First-principles data

At the HSE06 level, a C dopant on an O site in polar orthorhombic hafnium dioxide (space group Pca21) (charge +3, spin 1/2, on the O site with 4 Hf at a mean 2.18 Å, about C1 symmetry, nucleus: Hf with 7 O at 2.03 to 2.28 Å, 4.77 Å from the atom with the most spin) (remark: the electron may be partly the host's own; the isotropic part lacks core polarization) shows an isotropic ¹⁷⁷Hf hyperfine coupling a of 11.9 MHz and an axial ¹⁷⁷Hf hyperfine coupling b (A∥ = a + 2b) of 0.65 MHz.
According to HSE06, a vacancy of O in HfSiO4 (space group I41/amd) (charge +1, spin 1/2, about Cs symmetry, nucleus: Hf with 8 O at 2.09 to 2.27 Å, 3.65 Å from the atom with the most spin) (remark: this charge is never the stable one; the isotropic part lacks core polarization) has an isotropic ¹⁷⁷Hf hyperfine coupling a of 23.4 MHz and an axial ¹⁷⁷Hf hyperfine coupling b (A∥ = a + 2b) of 1.95 MHz.
At the PBEsol on HSE06 geometries level, a La dopant on a Hf site in hafnium zirconate (space group Pc) (polar orthorhombic phase, Hf and Zr in alternate (001) planes, charge 0, spin 1/2, about C1 symmetry, nucleus: Hf with 7 O at 2.09 to 2.20 Å, 2.13 Å from the atom with the most spin) (remark: a lower, rearranged state exists; the defect's images may have set the spin's place; the isotropic part lacks core polarization) shows an isotropic ¹⁷⁷Hf hyperfine coupling a of -13.3 MHz and an axial ¹⁷⁷Hf hyperfine coupling b (A∥ = a + 2b) of -0.36 MHz.